Computed values

LiCu2BiS4 (I-42m), +1.5% biaxial strain in the (001) plane, other dimensions held | HSE | energy relative to the unstrained cell: 2.976 meV/atom | mean in-plane stress, positive in tension: 1.463 GPa